crystal; space group; system; functional; remark; result
Ag2HgSnS3Te; Cm; -; DFT-LDA; -; atomic volume 25 Å³/atom
K2ZnPo2; Ibam; neutral K vacancy, 30-atom cell, from the pure elements; PET-MAD-S 1.6 (machine-learned potential); -; ΔE_f 2.6 eV
MgAgZn2; I-4m2, no. 119; neutral zinc vacancy (site 1 of 2), supercell of 32 atoms; HSE12; doubtful; average DOS within approximately ±0.4 eV of the Fermi level 0.206 states/eV per atom
Rb2NaMnH6; P-3m1, no. 164; (11-20) facet, film thickness 5.9 Å; rev-vdW-DF2; -; valence band maximum below the vacuum level 2.2 eV
ordered Cs0.8K0.2Au; P4/mmm, no. 123; (110) facet, film thickness 11.7 Å; HSE06 hybrid DFT; -; theoretical band gap E_g 1.0 eV
ordered Cd0.5Zn0.5SiAs2; I-4, no. 82; thallium substituting for cadmium, 1 out of 5; HSE06 hybrid DFT; doubtful: it includes the strain energy of another functional's geometry; substitutional energy 1.8 eV
Ti6N2O; P-31m, no. 162; -; HSE06 hybrid DFT; doubtful: it includes the strain energy of another functional's geometry; formation enthalpy -1.6 eV atom⁻¹
Zn3Se2Te; P6_3mc, no. 186; -; PET-OMat-S (machine-learned potential); -; "elastic constant C44 19.56 GPa; ν_VRH 0.298"
ordered InSe0.125S0.875; R3m, no. 160; -; MACE-MPA-0+D3(BJ) (machine-learned potential); -; atomic volume 28 Å³/atom
BaSiSe3; C2/m, no. 12; indium substituting for silicon, 1 out of 8; PET-MAD-S 1.6 (machine-learned potential); -; substitutional energy 0.6 eV
SrPtCuZn; R3m, no. 160; silver substituting for zinc, 1 out of 8; HSE12s; -; average DOS within approximately ±0.4 eV of the Fermi level 0.323 states/eV per atom
ordered Zr0.5Ti1.5Ni2InSb; C2, no. 5; -; HSE06 hybrid DFT; doubtful; average electron effective mass 0.45 m_e
YB4; P4/mbm, no. 127; bismuth substituting for yttrium, 1 out of 8; r2SCAN meta-GGA; -; average DOS within approximately ±0.4 eV of the Fermi level 0.106 states/eV per atom
Sc2CuGa2; P4/mbm, no. 127; neutral scandium-on-gallium antisite, vs. pure elements, 30 atoms/cell; HSE06 hybrid DFT; doubtful: it includes the strain energy of another functional's geometry; ΔE_f 1.9 eV
YCuSi; P-6m2, no. 187; (11-20) facet, film thickness 16.3 Å; r2SCAN+SOC; doubtful: it includes the strain energy of another functional's geometry; surface energy per unit area 1.7 J/m^2
Ca4GeS5; I4, no. 79; (100) facet, film thickness 17.7 Å; HSE06 hybrid DFT; -; electron affinity χ 1.7 eV